First-principles data

- V3Al (Cmmm), (010) surface, 4.2 Å film: PET-MAD-S 1.6 (machine-learned potential) surface energy 2.12 J/m²